| Formula | Space group | Functional | V/N [Å^3/atom] |
|---|---|---|---|
| IrRu₅MoW | P1 | DFT-PBEsol | 13.9 |